DFT results

Within r²SCAN+U, BiCoMnO5 in Pbam, No. 55 is found to have a bulk elastic modulus of 147 GPa. Within r²SCAN+rVV10, harmonic, HfTi2B6 in P6/mmm, No. 191 (element: Hf) is found to have a r2SCAN rms vibrational amplitude of Hf per Cartesian direction at 298 K of 0.041 Å. Lu4C3 in I-43d, No. 220 was studied in r2SCAN, where its density equals 11.16 g cm⁻³, its energy above the convex hull of competing phases equals -8 meV/atom and its cohesive energy equals 6.24 eV atom⁻¹. NaTlTe2 in I-42d, No. 122 was studied in r²SCAN+rVV10, where its V/N equals 38.7 Å³ per atom. BaTa2Se4 in Pbcm, No. 57 (temperature: 600, bands: hse06, carriers: holes, doping: 19) was studied in AMSET without the carriers' screening of phonons (r²SCAN's bands fitted to HSE06's, with spin-orbit coupling), where its p-type Seebeck coefficient S (10¹⁹ cm⁻³, 600 K, AMSET) equals 351 μV K⁻¹, its maximum p-type power factor at 600 K from AMSET equals 14.5 μW/(cm K²), its maximum p-type power factor along the best axis at 600 K from AMSET equals 21.3 μW/(cm K²), its ratio of the maximum p-type power factor along the best axis to the worst-axis power factor at the same carrier concentration (AMSET, 600 K) equals 4.0 and its dimensionless figure of merit at 600 K, optimized over hole concentration, for an assumed phonon thermal conductivity equals 0.67. Within rev-vdW-DF2, CuZnSeBr in R3m, No. 160 is found to have a calculated smallest valence-to-conduction band separation at the same k-point of 0.68 eV. Within r2SCAN, Cs2Sr2SbAsO6 in P21, No. 4 (temperature: 300) is found to have a r2SCAN-BTE phonon thermal conductivity at 300 K, maximised over all directions of 0.57 W m⁻¹ K⁻¹, an isotope-pure κ_ph at T = 300 K, averaged over directions (BTE, r2SCAN) of 0.55 W m⁻¹ K⁻¹, a fractional four-phonon contribution to the inverse lifetime of heat-carrying phonons at 300 K from Boltzmann transport theory at the r2SCAN level of 13.2 %, a thermal-conductivity-weighted median phonon mean free path at 300 K from r2SCAN BTE calculations of 15.4 nm, an a-axis lattice thermal conductivity at 300 K (r2SCAN, phonon BTE) of 0.53 W m⁻¹ K⁻¹ and a phonon thermal conductivity along b at 300 K from r²SCAN Boltzmann transport calculations of 0.57 W m⁻¹ K⁻¹. A (001) slab of BaRu3O6 in Cmcm, No. 63 was studied in r2SCAN (remark: may be polar), where its surface formation energy equals 1.10 J/m^2. Within r²SCAN+U, Ag5Ni2V3O12 in C2 is found to have a net magnetization of 0.00 μ_B/atom. Within r2SCAN, CsHf3SnBi4 in P6/mmm is found to have a formation energy from the elements of -0.32 eV atom⁻¹. Mg2HgTe3 in Cc, No. 9 was studied in HSE06, where its calculated electronic band gap equals 2.07 eV. Li5Ag2CuMg4Ge4Te16 in P2, No. 3 was studied in r2SCAN, where its V/N equals 31.3 Å³ per atom.